| Formula | Symmetry | System | Theory | Remark | Result |
|---|---|---|---|---|---|
| low-density non-crystalline InGaZnO4 (mass density 4.75 g/cm³) | - | O atom (bonded to 3 Ga; 2.95 Å from the defect) at an O vacancy holding one H (charge -1; as H on metal; the missing O was bonded to 1 Ga and 2 Zn; nearest metals Ga at 1.8 Å, Zn at 2.3 Å, Zn at 2.7 Å, In at 3.1 Å and Ga at 3.8 Å) | LAK on r2SCAN geometries | such values missed their lab check; a learned potential made the glass; metals trap two of the electrons, and in HSE06 such forms are almost never as stable as charge +1 | ¹⁷O quadrupole coupling C_Q (eQV_zz/h) 5.11 MHz |
| amorphous WO3 (a proxy for native W oxide) versus amorphous HfO2 at OH surface densities of 4.1 and 6.7 nm⁻² respectively | - | initial uptake of tetrakis(dimethylamido)hafnium after the inhibitor butanethiol (100 Pa; a layer with a one-molecule gap in each cell wherever it stays), partial pressure of the precursor: 10 Pa | transition-state theory on rev-vdW-DF2//r2SCAN+rVV10 (no better than guessing on published processes) | this method missed its lab check on sticking probabilities; first steps on ideal surfaces, not a film's selectivity; one patch of a glass that a learned potential made; the limits are for a further step that takes 1 s or no time; this approach missed its lab check on selectivity; uptake on HfO2 is rough; uptake on oxidised W is rough | lower bound of log10 of the oxidized-W-to-HfO2 uptake-rate ratio at 150 °C 0.0; lower bound of log10 of the oxidized-W-to-HfO2 uptake-rate ratio at 250 °C 0.0; upper limit of the base-10 logarithm of the uptake rate on oxidised tungsten relative to HfO2 at 150 °C 1.0; upper limit of the base-10 logarithm of the uptake rate on oxidised tungsten relative to HfO2 at 250 °C 2.7 |
| Pca2_1 ZrO2 (011) slab in vacuum (8 cation layers) | - | P along c, adsorption of 2 OH⁻ on the P+ surface and 2 H⁺ on the P− surface per 38 Å² | r2SCAN+rVV10 | not checked against measurements | mean Bader charge of the cations in cation layer 1 from the face the polarization points toward 2.62 e; mean Bader charge of the cations in cation layer 2 from the face the polarization points toward 2.68 e; mean Bader charge of the cations in cation layer 3 from the face the polarization points toward 2.67 e; mean Bader charge of the cations in cation layer 4 from the face the polarization points toward 2.68 e; mean Bader charge of the cations in cation layer 5 from the face the polarization points toward 2.68 e; mean Bader charge of the cations in cation layer 6 from the face the polarization points toward 2.67 e |
| Mo (110), bare | - | reaction CH3S* → CH3* + S* at a full inhibitor layer of methanethiol (bound by MeSH → CH3S* + ½ H2; 7.8 per nm²), 1.54 nm² supercell | optB88-vdW//r2SCAN+rVV10 | r2SCAN+rVV10 missed its lab check on layers' densities and losses; the products may lie far above their lowest places | reaction energy excluding product desorption -0.18 eV |
| amorphous In-Ga-Zn oxide (In:Ga:Zn = 1:1:2) | - | Zn atom (bonded to 4 O; to 3 O without the defect; 2.80 Å from the defect) at interstitial H (charge -1; as a hydroxyl; nearest metals Zn at 2.4 Å, Zn at 2.5 Å, In at 2.7 Å, Zn at 2.8 Å and Zn at 3.3 Å) | HSE06 on r2SCAN geometries | such values missed their lab check; a learned potential made the glass; metals trap two of the electrons, and in HSE06 such forms are almost never as stable as charge +1; includes a lasting rearrangement of the glass | ⁶⁷Zn quadrupolar coupling constant C_Q 27.0 MHz |
| α-quartz silica | P3_221 | H(i)-O(i), charge -1, atom: Si with 5 O at 1.67 to 1.75 Å, 1.4 Å from the defect | PBEsol ΔSCF on r2SCAN geometries | such values missed their lab check; the frozen core may make Si's shifts 10 to 20% too large | Si 2p core-level shift (CLS) referenced to the ideal bulk crystal -1.76 eV |
| interstitial C at the coincidence interface of tetragonal MoSi2(110) with bcc Ta(110) | - | A = 1.06 nm² per solute, coincidence lattice of 3:7 surface meshes, azimuthal rotation 24.7°, Ta strained by 1.4% and -3.1% | PBEsol | not checked against measurements; an idealized interface, with no sites tried inside the Ta | E_seg at the most stable site, relative to a bulk MoSi2 interstitial site (negative = bound) -4.73 eV |
| bare (0001)-oriented ruthenium surface | - | C atom (in C4H10AlO; bonded to 3 H and Al) of reacted AlMe2(OiPr) (split into C4H10AlO (on Ru) and CH3 (on Ru)), θ = 0.99 nm⁻² | r2SCAN+rVV10 | other products may be lower | bond length d(C-H) 1.09 Å; bond length d(C-Al) 1.95 Å; height relative to the topmost heavy atom of the surface before adsorption 3.9 Å |
| dipolar dissociation (DD) channel e⁻ + Si(CF3)F → [CF3]⁻ + [SiF]⁺ + e⁻ (gas phase) | - | - | CCSD(T)//ωB97X-D3(BJ) | not checked against measurements | Eth (thermochemical, 0 K) 8.62 eV |
| an intermediate of the gas-phase silylation Rh(C2H4)2Cp + SiH4 → Rh(C2H4)2(SiH3) + CpH | - | singlet, whose only reacting bonds are the old Rh-C and the new Rh-Si | PBE0-D3(BJ)//ωB97X-D3(BJ) | not checked against measurements | enthalpy relative to the separated reactants at 298 K 75.8 kJ/mol |
| surface reaction C5H5* → cyclo[CCHCHCHCH]* + H* over W(110) | - | - | optB88-vdW//rev-vdW-DF2 | not checked against measurements | reaction energy relative to isolated adsorbed species, without coadsorbate interactions -0.25 eV |
| hexagonal V2GeC | P6_3/mmc | crystal structure from r2SCAN | PBEsol | - | specific Sharvin conductance, (0001) plane 0.700 ×10¹⁵ S/m²; specific Sharvin conductance, (10-10) plane 0.736 ×10¹⁵ S/m²; specific Sharvin conductance, (11-20) plane 0.734 ×10¹⁵ S/m²; specific Sharvin conductance, (10-11) plane 0.734 ×10¹⁵ S/m² |
| B1 magnesium oxide | - | Va(Mg) center, charge +1, spin 3/2, about C2v symmetry, nucleus: O with 5 Mg at 2.12 to 2.23 Å, with the most spin, mean of 2 alike | HSE06 | HSE06, which gave the structure, may spread the hole too far | atomic p spin population ρp (PAW sphere) 0.621 electrons |
| the gas-phase silylation Si(CH3)3(N(CH3)2) + SiH4 → CH3N(CH3)Si(CH3)2SiH3 + CH4 | - | - | PBE0-D3(BJ)//ωB97X-D3(BJ) | not checked against measurements | H(TS) − H(separated reactants) at 298 K on the singlet (S = 0) surface 275.4 kJ/mol |
| elementary step OCHC(O)O* + * → OC(O)CO* + H* on Cu(111) | - | - | rev-vdW-DF2 | this method missed its lab check | activation barrier relative to the adsorbed reactant 1.16 eV |
| a free-standing (110) film of 4 cation layers cut from tetragonal (P42/nmc) HfO2 | - | indexed on a 3.6 × 3.6 × 5.2 Å cell, with 2 H2O taken up on each face per 26 Å² cell | HSE06 on r2SCAN+rVV10 geometries | not checked against measurements; sensitive to the arrangement of H; the k-mesh can miss a band edge | IP (average of both sides) 6.60 eV; electron affinity averaged over both surfaces 0.71 eV; calculated band gap (counting any surface states) 5.88 eV |
| the reaction SiH2I* → SiH2* + I* on Si-terminated TaSi2(10-12) | - | - | optB88-vdW//rev-vdW-DF2 | not checked against measurements; the surface itself rearranges | reaction energy relative to isolated adsorbed species, without coadsorbate interactions -0.59 eV |
| amorphous In-Zn oxide (In:Zn = 1:5) | - | Zn atom (bonded to 4 O; 3.49 Å from the defect) at interstitial H (charge +1; as a hydroxyl; nearest metals Zn at 2.5 Å, Zn at 2.5 Å, Zn at 2.5 Å, Zn at 2.6 Å and Zn at 2.7 Å) | r2SCAN | such values missed their lab check; a learned potential made the glass | ⁶⁷Zn quadrupolar coupling constant C_Q -20.0 MHz; η (EFG) 0.69 |
| amorphous oxide with a metal composition of In:Ga:Zn = 1:3:2 | - | O atom (bonded to 2 Ga and 1 Zn; 3.35 Å from the defect) at an O vacancy (charge +2; the missing O was bonded to 1 In, 1 Ga and 1 Zn; nearest metals Zn at 2.4 Å, In at 2.9 Å, Ga at 3.2 Å, Ga at 3.3 Å and Ga at 3.4 Å) | r2SCAN | not checked against measurements; a learned potential made the glass; without the cell's charged background, about 0.2 eV higher per unit of positive charge; with the core hole its sign may differ | O 1s BE shift (initial state only) vs. mean O BE of the defect-free film 0.13 eV; O 1s binding energy shift in the initial-state approximation, relative to the same atom without the defect -0.09 eV |
| gas-phase reaction Sr(allyl) → Sr + allyl | - | - | r2SCAN-D4//ωB97X-D3(BJ) | not checked against measurements | BDE at 0 K 1.78 eV |
| amorphous oxide with a metal composition of In:Ga:Zn = 2:1:2 | - | Zn atom (bonded to 4 O at 1.91 to 2.19 Å), no defects, quench #3 | r2SCAN with semicore states | such values missed their lab check; a learned potential made the glass | ⁶⁷Zn quadrupolar coupling constant C_Q 35.8 MHz |
| AlMe3 adsorbed on hydroxylated bixbyite In2O3(111), with 3.4 bridging OH per nm² | - | coverage 0.56 per nm², intact | rev-vdW-DF2//r2SCAN+rVV10 | not checked against measurements; counts from the monomer, though the vapour can be largely dimers; at best metastable, as a reacted form is lower in r2SCAN+rVV10 | E_ads (negative for stable adsorption) -1.73 eV |
| interstitial oxygen in amorphous indium gallium zinc oxide (In:Ga:Zn = 5:1:3) | - | local structure when q = 0: peroxide unit, one O bound to Zn/In at 1.97/2.35 Å, the other to In/In at 2.11/2.16 Å | HSE06 | a learned potential made the glass; not checked against measurements, and a related check on crystals missed; a single hole may be bound too weakly; one site in one model | (-/0) thermodynamic transition level below the conduction band edge 0.39 eV; (2-/-) thermodynamic transition level below the conduction band edge 0.73 eV; (-/0) thermodynamic transition level above the valence band edge 1.65 eV; (2-/-) thermodynamic transition level above the valence band edge 1.32 eV |
| wurtzite AlN co-doped with Zn (8.33% of cation sites) and Ti (8.33% of cation sites) | - | (0001) film, +1% epitaxial strain, one Al40Zn4Ti4N48 SQS supercell | PBEsol | not checked against measurements | a lattice parameter 3.176 Å; cell length c 4.954 Å |